Crystal, Symmetry, Functional, Colour CIELAB (L*), Colour CIELAB (a*), Colour CIELAB (b*), Colour CIELAB (C*)
LaZn2Al2, I4/mmm, r2SCAN, 81, 2, -1, 2
BaAg2Al3, P6/mmm, r2SCAN, 83, -1, 9, 9